Calculated properties

According to r²SCAN, AgCrSnSe2S2 (Imm2) has a calculated least direct gap of 0.48 eV and a calculated band gap with spin-orbit coupling of 0.46 eV.

At the HSE level, C₆H₁₀ClN₃ (C2/c) shows a calculated least direct gap of 4.08 eV and a calculated band gap with spin-orbit coupling of 4.08 eV.

According to r²SCAN, Hf₂InNi₂Sb (Pm) has a calculated least direct gap of 0.32 eV and a calculated band gap with spin-orbit coupling of 0.29 eV.

At the HSE level, tetragonal MoNd₂O₆ (I4₁/acd) (remark: 4f levels left out) shows a calculated least direct gap of 3.98 eV.